DFT results

Crystal  System  Method  Mean length of the Cu–Br bonds [Å]  d_avg(Cu–OH₂) [Å]  Number of hydrogen bonds donated to outer-sphere water molecules  Number of H-bonds accepted by the solute from the outer waters
aqueous [CuBr2(H2O)3] complex  square-pyramidal geometry, spin doublet  B3LYP-D4/C-PCM with 12 explicit outer waters  2.536  2.073  6  5